Calculated properties

According to r2SCAN, C1 Ge1 Zn1 (space group P1̄, no. 2) has a net moment of 0.00 μB per atom.
According to r2SCAN+rVV10, Mo2 Te3 (space group Cmcm, no. 63) has a volume of 25.4 Å³ per atom.